[r2SCAN with HSE06 band edges] Mg2AsN3 in Cmc21, V on Mg's site: emission width at 300 K (electron capture at charge +2) = 0.58 eV
[r2SCAN with HSE06 band edges] 3C-silicon carbide in F-43m, Mn atom occupying a Si lattice site, at the defect's most favorable μ limit: formation energy with Fermi level at valence band top (charge 0) = 2.52 eV, formation energy with Fermi level at valence band top (charge -1) = 4.53 eV, formation energy with Fermi level at valence band top (charge -2) = 7.02 eV
[r2SCAN] MgB₉N in R-3m, (01-12) slab, outermost layer 4 B, subsurface 2 B: surface energy = 3.59 J/m2
[HSE06] C in Fd-3m, Si on C's site next to Sn on C's site (remark: Si_C–Sn_C(-2) may not be converged): transition level above valence band (0/-2) = 4.56 eV, transition level below conduction band (0/-2) = 0.74 eV
[HSE06] CaMn₃Br₈ in R-3m: calculated layer band gap = 4.42 eV
[r2SCAN+rVV10] H5As3O10 in P-1, (01-1) surface, ending in half a plane of H over H and O, from the bulk band edges: electron affinity = 3.59 eV
[r2SCAN] wurtzite gallium nitride in P6₃mc, complex formed by a B atom occupying a Ga lattice site and a C atom occupying a N lattice site (remark: B_Ga–C_N(+3) has rearranged away from the named sites): transition level above valence band (+3/0) = 0.09 eV
[r2SCAN] CuScOSe in P4/nmm, (102) surface, ending in CuO over Se, from the bulk band edges: ionization potential = 4.81 eV
[r2SCAN] alumina in Pna2₁, (010) slab, outermost layer O, subsurface half a layer of O and Al, from the bulk band edges: ionization potential = 8.32 eV
[r2SCAN with HSE06 band edges] calcium pyrovanadate in C2/m, Si atom occupying a vanadium lattice site (remark: further charges may be stable): zero phonon line (electron capture at charge 0) = 3.17 eV, relaxation energy (electron capture at charge 0) = 1.01 eV, mean phonon energy (electron capture at charge 0) = 66 meV, lower bound on the Huang Rhys factor (electron capture at charge 0) = 15.3, classical barrier to nonradiative capture (electron capture at charge 0) = 1.16 eV, emission peak if radiative (electron capture at charge 0) = 2.17 eV
[r2SCAN+rVV10 with HSE06 band edges] Sr₃ScP₃ in P2₁/c, P monovacancy, 4e (0.38, 0.08, 0.66): zero phonon line (electron capture at charge +2) = 1.23 eV, relaxation energy (electron capture at charge +2) = 0.30 eV, mean phonon energy (electron capture at charge +2) = 22 meV, lower bound on the Huang Rhys factor (electron capture at charge +2) = 14.1, classical barrier to nonradiative capture (electron capture at charge +2) = 0.71 eV, emission peak if radiative (electron capture at charge +2) = 0.93 eV
[r2SCAN] hexagonal La2O3 in P-3m1, Ge on La's site next to Si on La's site: metastable transition level above valence band (+2/+1) = 2.81 eV, metastable transition level above valence band (+1/0) = 1.68 eV